rhombohedral calcium zirconium oxide (R-3, rhombohedral) was studied in rigid-ion Morse (force field), where its shear modulus (VRH average) equals 60.95 GPa, its Young's modulus E in the Hill approximation equals 160.0 GPa, its C11 equals 252.3 GPa, its C12 equals 126.3 GPa, its C13 equals 96.38 GPa and its C33 equals 172.7 GPa. In experiments on CaZrO3 (Pnma), the Young's modulus is 180 GPa (ceramic).
Within PET-MAD-S 1.6 (machine-learned potential), cubic perovskite cesium magnesium trichloride (Pm-3m, cubic) is found to have a frequency of the lowest Γ-point optical mode (negative values denote imaginary frequencies) of 90.70 cm-1.
Within DFT (r2SCAN), hexagonal SnCrO<sub>2</sub> (P6<sub>3</sub>/mmc, hexagonal) (-0.75% equibiaxial strain in (11-20)) (remark: without LO-TO splitting) is found to have an ω<sub>max</sub>(Γ) of 598 cm-1.
Within hybrid DFT (HSE06), monoclinic Ga<sub>3</sub>Mg<sub>6</sub>Si<sub>2</sub>Ge (C2, monoclinic) (-1.6% equibiaxial strain in (001)) is found to have a computed bandgap of 0.00 eV.
tetragonal GaNi<sub>2</sub>Cd (P4/mmm, tetragonal) was studied in r²SCAN+rVV10, where its formation energy from the elements equals -0.21 eV atom⁻¹.
tetragonal AgCu<sub>3</sub>Mg<sub>4</sub>Ba<sub>4</sub> (I4mm, tetragonal) was studied in DFT (PBEsol), where its density of electronic states g(E) within roughly 0.4 eV on either side of the Fermi level equals 0.744 states/eV per atom, its shear modulus (VRH average) equals 9.33 GPa, its Young's modulus E in the Hill approximation equals 24.28 GPa, its maximum phonon frequency at Γ (simulation cell) equals 247.7 cm-1, its mixing energy relative to BaMgCu and BaMgAg in the P4/nmm structure equals 3.521 meV per atom and its Poisson's ratio (Voigt–Reuss–Hill average) equals 0.302.
Ta2MoNi (P4/mmm) was studied in MACE-MPA-0 (machine-learned potential) (remark: without LO-TO splitting), where its ω<sub>max</sub>(Γ) equals 200 cm-1.
orthorhombic NbVC<sub>2</sub> (Pmm2, orthorhombic) was studied in MS-PBEl, where its formation energy from the elements equals -0.06 eV atom⁻¹.
cubic Al<sub>4</sub>NbTi (F-43m, cubic) was studied in rev-vdW-DF2, where its Poisson's ratio (Voigt–Reuss–Hill average) equals 0.204, its polycrystalline longitudinal sound velocity equals 7.583 km s⁻¹, its transverse wave speed c<sub>T</sub> in a polycrystalline solid equals 4.624 km s⁻¹ and its Debye characteristic temperature from elastic data equals 605.6 K.
hafnium tin telluride (HfSnTe4) (I-4) was studied in LMBJ, where its directionally averaged hole effective mass (harmonic mean) equals 0.610 m_0.
Within DFT (PBEsol), trigonal V<sub>2</sub>Nb<sub>2</sub>CN<sub>3</sub> (P3m1, trigonal) is found to have a frequency of the lowest Γ-point optical mode (negative values denote imaginary frequencies) of 136.2 cm-1, a ρ<sub>ph</sub>(300 K) in the ab plane of 33.84 micro-ohm cm, a c-axis resistivity due to electron-phonon scattering at room temperature of 411.6 micro-ohm cm, an EPC constant λ of 0.533 and an electronic mean free path ℓ at room temperature of 3.200 nm.
tetragonal LiBSiS<sub>4</sub> (I-4, tetragonal) was studied in PET-OMAD-S (machine-learned potential) (remark: without LO-TO splitting), where its ω<sub>max</sub>(Γ) equals 662 cm-1.
tetragonal NiPt<sub>2</sub>Nb (I-4m2, tetragonal) was studied in DFT (r2SCAN), where its resistivity–mean free path product in the basal plane equals 12.49 10⁻¹⁶ Ω m² and its ρλ product along [001] equals 14.29 10⁻¹⁶ Ω m².
Within DFT (PBEsol), orthorhombic ordered KAuSe<sub>0.5</sub>Te<sub>0.25</sub>S<sub>0.25</sub> (Imm2, orthorhombic) is found to have a direction-averaged optical dielectric constant of 5.281 and a polarization-averaged long-wavelength refractive index of 2.298.
scheelite-type calcium tungsten oxide (+2% strain along the [001] axis, no transverse cell relaxation) was studied in hybrid DFT (HSE06), where its computed bandgap equals 5.84 eV.
Within DFT (r2SCAN), tetragonal ordered PdIn<sub>0.5</sub>Al<sub>0.5</sub> (P4/mmm, tetragonal) is found to have an electrical resistivity at 300 K of 8.6 micro-ohm cm.